First-principles data

Formula & System & Theory & Remark & Isotropic ¹¹⁵In hyperfine coupling a [MHz] & Axial ¹¹⁵In hyperfine coupling b (A∥ = a + 2b) [MHz] \\
\hline
c-indium oxide & substitutional osmium impurity at the indium site (Os_In), charge +1, spin 1, on the In site with 6 O at a mean 2.18 Å, about Ci symmetry, nucleus: In with 6 O at 2.12 to 2.29 Å, 3.36 Å from the atom with the most spin, mean of 2 alike & r²SCAN on HSE06 geometries & the isotropic part lacks core polarization & 125 & 3.35 \\